According to rev-vdW-DF2//r²SCAN+rVV10, the etch step (*Ge)2SiCl2 + Cl(g) → (*Ge)SiCl3 + *Ge• (Cl• breaking the Si-Ge back bond, from the Si side; once the site has reacted with 1 Cl2) on Si₀.₅Ge₀.₅(100) 2×1 with a single Cl bonded to each dimer atom (initial bond lengths at one Si site: Si–Cl 2.03 and 2.09 Å, Si–Ge 2.37 and 2.43 Å, cell area 1.22 nm²) (remark: r2SCAN+rVV10 missed its lab check on barriers; a higher saddle may lie on the way; includes the strain of a crowded layer; one random arrangement of the alloy; semilocal DFT tends to lower or remove radicals' barriers; the path was followed in a higher electronic state; the saddle covers only a later part of the step; the saddle may be that of another motion; without the halogen atom's spin-orbit coupling) has a transition-state energy (relative to the separated reactants) of -0.57 eV.
At the RPBE//r²SCAN+rVV10 level, the reaction CoCp(CO)2 → Co(C5H5)(CO)* + CO* (dissociative adsorption) on bare Cu(110) surface (lateral cell area of 1.08 nm²) (remark: r2SCAN+rVV10 missed its lab check on barriers; a higher saddle may lie on the way; a structure isn't fully relaxed) shows a transition-state energy (relative to the separated reactants) of 0.63 eV and a reverse barrier of 0.47 eV.